{"formula": "β-Ga2O3 (C2/m) with Ce on 1.67% of the Ga sites (6.3×10²⁰ cm⁻³)", "case": "periodic array of neutral dopants, site beside 6 O, at the undoped r2SCAN lattice, no spin-orbit coupling", "xc": "r²SCAN", "remark": "not checked against measurements", "calculated band gap of the undoped host [eV]": 2.964}
{"formula": "4H-SiC", "sg": "No. 186", "case": "ruthenium in an interstitial position (Ru(i)), 4H polytype, charge +1, spin 1/2, about Cs symmetry, nucleus: Si with 4 C at 1.84 to 1.88 Å, 4.01 Å from the atom with the most spin", "xc": "DD-PBE0 on HSE06 geometries", "remark": "the isotropic part lacks core polarization", "isotropic ²⁹Si hyperfine coupling a [MHz]": -64.8, "axial ²⁹Si hyperfine coupling b (A∥ = a + 2b) [MHz]": -5.77}
{"formula": "hexagonal La2O3", "case": "vacancy-aluminum pair (V(O)–Al(La)), charge -1, spin 1/2, on the O site with 4 La at a mean 2.39 Å, about Cs symmetry, nucleus: O with 4 La at 2.33 to 2.43 Å, 2.43 Å from the atom with the most spin, mean of 2 alike", "xc": "HSE", "principal ¹⁷O hyperfine value (smallest in size) [MHz]": 1.38, "principal ¹⁷O hyperfine value (middle in size) [MHz]": 1.69, "principal ¹⁷O hyperfine value (largest in size) [MHz]": -10.2, "core-polarization part of the isotropic ¹⁷O hyperfine coupling [MHz]": 2.69}
{"formula": "bare (10-10) surface of AlN", "case": "ordered monolayer of the carboxylic acid C19H38O2 (R-COOH → RCOO* + H*, R = octadecyl, H* on a surface anion), 2-molecule cell, 4.32 molecules/nm²", "xc": "rev-vdW-DF2", "remark": "this kind of calculation missed its lab check", "monolayer thickness (from the uncoated surface's top atom to the molecules', not counting H) [Å]": 20.7}
{"formula": "Hf1 O4 Zr1", "sg": "No. 7", "case": "tantalum-gallium pair (Ta(Hf)–Ga(Hf)), polar orthorhombic phase, alternating Hf/Zr (001) layers, charge state -2", "xc": "r²SCAN", "Bader charge of Zr (one atom 3.0 Å from the defect's centre) [e]": 2.60, "Bader charge of O (mean over 2 atoms 3.1 Å from the defect's centre) [e]": -1.31, "Bader charge of O (one atom 3.5 Å from the defect's centre) [e]": -1.32, "Bader charge of O (one atom 3.6 Å from the defect's centre) [e]": -1.29, "Bader charge of O (one atom 3.7 Å from the defect's centre) [e]": -1.31, "Bader charge of O (one atom 3.8 Å from the defect's centre) [e]": -1.32}
{"formula": "clean C(100)-(2×1) diamond with symmetric dimers", "case": "etch step XeF2(g) → F (on 1 C) + XeF (on 1 C) (XeF2 breaking its Xe-F bond), simulation box with 1.01 nm² in-plane area", "xc": "transition-state theory on r2SCAN+rVV10", "remark": "not checked against measurements; r2SCAN+rVV10's magnetism here may be an artefact", "log10 of the rate of crossing the barrier in s⁻¹ (from the gas at 1 Torr, per free site, 600 °C)": 4.3, "log10 of the rate constant of crossing the barrier in s⁻¹ (from the adsorbed state, 25 °C)": 11.1, "log10 of the rate constant of crossing the barrier in s⁻¹ (from the adsorbed state, 250 °C)": 11.9, "log10 of the rate constant of crossing the barrier in s⁻¹ (from the adsorbed state, 600 °C)": 12.3}
{"formula": "reaction Ni(CH2CHCH2)* + H* → Ni* + CH3CHCH2* on Al-terminated Ni2Al3(10-11)", "xc": "harmonic transition-state theory on RPBE//rev-vdW-DF2", "remark": "the surface itself rearranges; the saddle is only one stage's, and another may be higher; DFT didn't follow the whole path", "log10 of the forward rate constant in s⁻¹ (200 °C, per site at unit coverages)": -3.7, "log10 of the forward rate constant in s⁻¹ (300 °C, per site at unit coverages)": -0.9, "log10 of the forward rate constant in s⁻¹ (400 °C, per site at unit coverages)": 1.0}
{"formula": "uncovered Pt(111) surface", "case": "reaction F* + H* → HF (ligand's removal by adsorbed hydrogen; following HF → F* + H*), slab model with a 1.07 nm² lateral cell", "xc": "transition-state theory on r2SCAN+rVV10", "remark": "not checked against measurements; its electronic state is in doubt", "log10 of the rate constant of crossing the barrier in s⁻¹ (100 °C)": 7.9, "log10 of the rate constant of crossing the barrier in s⁻¹ (200 °C)": 8.9, "log10 of the rate constant of crossing the barrier in s⁻¹ (300 °C)": 9.5, "log10 of the rate constant of crossing the barrier in s⁻¹ (400 °C)": 10.0}
{"formula": "alpha-quartz GeO2", "sg": "P3121", "case": "interstitial H next to interstitial H, charge +1, spin 1/2, about C1 symmetry, nucleus: O with 1 H at 0.98 Å and 2 Ge at 1.80 to 2.19 Å, 2.19 Å from the atom with the most spin", "xc": "HSE", "remark": "this charge is never the stable one", "principal ¹⁷O hyperfine value (smallest in size) [MHz]": -202, "principal ¹⁷O hyperfine value (middle in size) [MHz]": -203, "principal ¹⁷O hyperfine value (largest in size) [MHz]": -253, "core-polarization part of the isotropic ¹⁷O hyperfine coupling [MHz]": 10.2}
{"formula": "m-HfO2", "case": "vacancy-barium pair (V(O)–Ba(Hf)), O site with 3 Hf ligands, mean bond length 2.08 Å, net spin moment 1 μB when the charge is -1 and 0 μB when it is -2", "xc": "HISS", "remark": "this method missed its lab check", "transition level above valence band (-1/-2) [eV]": 5.85, "transition level below conduction band (-1/-2) [eV]": 0.72}
{"formula": "amorphous Al2O3 film on amorphous In3GaZn2O8", "case": "In atom (bonded to 4 O at 2.09 to 2.15 Å and 1 F at 2.24 Å; bonded to the added F; 0.7 Å into the amorphous Al2O3 from the interface) at an O vacancy with added F (charge +1; 1.2 Å into the amorphous In3GaZn2O8 from the interface) in a stack", "xc": "HSE06 ΔSCF", "remark": "atoms' shifts narrowly missed their lab check; one small model of the interface; includes this model's interface dipole", "core-level In 3d binding-energy shift (relative to the mean line inside the amorphous In3GaZn2O8 without the defect) [eV]": 1.15}
{"formula": "gas-phase reaction SiCl(CH3)3 + HBr → SiBr(CH3)3 + HCl", "xc": "CCSD(T)//ωB97X-D3(BJ)", "remark": "the same calculation in ωB97M-V missed its lab check on activation energies; its basis overbinds saddles with such heavy atoms, so the barrier is probably too low", "activation enthalpy at 298 K (from separated reactants, singlet path) [kJ/mol]": 152.3}
{"formula": "cubic BAs", "sg": "No. 216", "case": "vacancy-carbon pair (V(B)–C(As)), charge -1, C3v symmetry, local vibrational mode: the 4th highest of 5, in a phonon gap", "xc": "r²SCAN", "remark": "the ground state's spin is unsure; another spin is lower in r2SCAN", "share of the mode's kinetic energy (on the defect's C)": 0.61, "share of the mode's kinetic energy (on a B 1.63 Å from the defect's C, the highest in share of 3 such)": 0.10, "share of the mode's kinetic energy (on a B 1.63 Å from the defect's C, the 2nd highest in share of 3 such)": 0.08, "share of the mode's kinetic energy (on a B 1.63 Å from the defect's C, the 3rd highest in share of 3 such)": 0.08, "angle of the motion from a ⟨111⟩ direction (for the defect's C) [degrees]": 9}
{"formula": "non-crystalline In-Ga oxide of metal composition In:Ga = 1:2", "case": "O atom (bonded to 1 In and 2 Ga; 3.53 Å from the defect) at interstitial H (charge -1; as H on metal; nearest metals Ga at 1.8 Å, In at 2.1 Å, In at 2.4 Å, In at 3.3 Å and Ga at 3.5 Å)", "xc": "HSE06 on r2SCAN geometries", "remark": "such values missed their lab check; a learned potential made the glass; usually not the lowest form at this charge; includes a lasting rearrangement of the glass", "quadrupole coupling C_Q of ¹⁷O [MHz]": 5.48}
{"formula": "non-crystalline In-Zn oxide of metal composition In:Zn = 1:3", "case": "O atom (neighbours Zn at 1.92 Å (which has 4 O), Zn at 1.96 Å (3 O), In at 2.12 Å (5 O), Zn at 2.27 Å (3 O); 2.71 Å from the defect) at interstitial H (charge -1; as H on metal; nearest metals Zn at 1.6 Å, Zn at 1.7 Å, In at 3.0 Å, Zn at 3.0 Å and In at 3.1 Å)", "xc": "HSE06 on r2SCAN geometries", "remark": "such values missed their lab check; a learned potential made the glass; the structure isn't a minimum in HSE06; usually not the lowest form at this charge", "quadrupole coupling C_Q of ¹⁷O [MHz]": 3.81, "field-gradient asymmetry η": 0.54}
{"formula": "hydroxylated β-Ga2O3(010), with 5.8 terminal OH and 5.8 bridging OH per nm²", "case": "etch step *Ga + *OH + HF(g) + HF(g) → *Ga-F + HF(g) + H2O(g) (HF turning OH into H2O, with a second HF as the proton's relay), 1.37 nm² cell", "xc": "r2SCAN+rVV10", "remark": "not checked against measurements; a higher saddle may lie on the way; the saddle covers only a later part of the step", "activation barrier (from the start of the path) [eV]": 0.15, "transition-state energy (relative to the separated reactants) [eV]": -1.59}